Calculated properties

| crystal | space group | system | theory | remark | result |
|---|---|---|---|---|---|
| InMe3 adsorbed on β-Si3N4(0001) with 6.0 Cl and 6.0 NH per nm² | - | coverage 0.67 per nm², reacted: split into InC2H6Cl (with Cl from the surface, unbound) and CH3 (on Si), 1 In-C bond opened | HSE06-D3//r2SCAN+rVV10 | not checked against measurements; other products may be lower | reaction energy for chemisorption from the gas, with reaction at the surface (negative = exothermic) -1.35 eV |
| amorphous Ta₂O₅ network | - | reaction Ta-O + HCl → Ta-Cl + H-O of one molecule with one Ta-O bond, for one 2.01 Å Ta–O bond chosen for its low-energy transition state, attacked Ta coordinated by 5 O, leaving O by 3 Ta, Ta–O–Ta angles 100° and 141° to that bond | r2SCAN+rVV10 | this method missed its lab check on reaction energies; a learned potential made the glass; the search is unsure in glasses with a metal; the attacked bond doesn't fully break | reaction free energy ΔG (T = 25 °C, p = 1 bar for each gas) 0.68 eV; reaction free energy ΔG (T = 400 °C, p = 1 bar for each gas) 1.28 eV; reaction free energy ΔG (T = 900 °C, p = 1 bar for each gas) 2.05 eV |
| TaSi₂ | P6₂22, #180 | vanadium diffusing by the vacancy mechanism, substitutional on the Ta site, paired with V_Ta | PBEsol on r2SCAN geometries | not checked against measurements; an upper bound; activation energies built on it missed their lab check | activation energy for migration in three dimensions 5.59 eV; maximum saddle-point energy of the dopant-moving jumps, with the lowest dopant–vacancy pair as zero 5.33 eV |
| α-cristobalite SiO2(101) with 2.4 OSiMe3 and 2.4 OH per nm² | - | C atom (in a molecule with no bond to the surface; bonded to 2 H, N and C; one of 4 alike) of intact adsorbed Hf(NEtMe)4, coverage 0.61 per nm² | r2SCAN on r2SCAN+rVV10 geometries | one of several forms of this termination | Q_Bader of C (ground state) 0.41 e; final-state partial charge on C from Bader analysis, including the charge of the core hole -0.71 e; ΔN_Bader of the adsorbate (core-hole state minus ground state, overestimates charge transfer) 0.04; max–min spread in initial-state C 1s chemical shifts among like atoms 0.23 eV |